{"compound": "ordered Ba0.25Sr0.75S (110)", "space_group": "P4/mmm", "system": "15.2 Å thick film", "method": "r2SCAN", "VBM depth below vacuum [eV]": 4.52}
{"compound": "Ca2PbBr6", "system": "Cl substituting for Br (next to 1 Ca and 2 Pb) in a sheet, 1 in 18", "method": "HSE06", "VBM depth below vacuum [eV]": 7.76}